Sc2TaFe (space group Imm2, orthorhombic)
functional: PBEsol
bulk modulus: 110 GPa

Pt2Cu3Ag2 (space group R3m)
functional: EAM (force field)
volume: 14.0 Å³/atom

Cr3NiSi4 (space group R3, rhombohedral)
functional: SevenNet-0 (machine-learned potential)
shear modulus (Hill average): 34.31 GPa
Young's modulus (Hill average): 96.07 GPa
elastic constant C11: 212.9 GPa
elastic constant C12: 149.7 GPa
elastic constant C13: 132.0 GPa
elastic constant C33: 191.8 GPa

Ag2LiSbS4 (space group I-42m, tetragonal)
functional: PBEsol
remark: without LO-TO splitting
highest zone-center phonon: 343 cm-1

Ca4SbBr5 (space group C2/m, monoclinic)
functional: PBEsol
calculated band gap: 1.22 eV

Rb3Nb2S11 (space group C2/c, monoclinic), using the K3Nb2S11 cell parameters
functional: HSE06
remark: doubtful
hole mass (harmonic mean over directions): 8.031 m_e

NaAgBaCoV2O8 (space group P3m1, trigonal)
functional: PBEsol+DMFT
largest lasting moment of a d shell in the paramagnet: 2.783 μB
largest instantaneous moment of a d shell: 2.833 μB

ordered In0.25Al0.75Sb0.25As0.75 (space group P3m1, trigonal), using the GaAl3SbAs3 cell parameters
functional: PBEsol
bulk modulus: 77 GPa

As2Te5 (space group C2/m, monoclinic)
functional: HSE06+D3(BJ)
density of states within about 0.2 eV of the Fermi level: 0.044 states/eV per atom

rhombohedral Se (space group R-3, rhombohedral), under 1.5 GPa pressure
functional: rSCAN
electron effective mass: 0.38 m_e

Ba6SbP5 (space group P31m, trigonal)
functional: BLYP
volume: 37.7 Å³/atom

MgPbP2 (space group I-42d, tetragonal), ε = +2.4% along [001], all other strain components zero
functional: GLLB-SC
hole mass (harmonic mean over directions): 0.247 m_e

Co2PdGeSi2 (space group P4/mmm, tetragonal), under 6 GPa pressure
functional: PBEsol
reflectance at 589 nm: 51.51 %
refractive index at 589 nm: 2.471
extinction coefficient at 589 nm: 2.887
refractive index at 193 nm: 2.353
extinction coefficient at 193 nm: 2.989

C5H3ClN2O2 (space group P1)
functional: MGGAC
calculated smallest direct gap: 3.281 eV

Ta5WSi8 (space group Amm2, orthorhombic)
functional: PET-OMAD-S (machine-learned potential)
formation energy: -0.42 eV/atom

SrTiO3 (space group Amm2, orthorhombic)
functional: HSE06
calculated band gap: 3.28 eV
measured: SrTiO3 (Pm-3m): band gap 3.2 eV (298 K)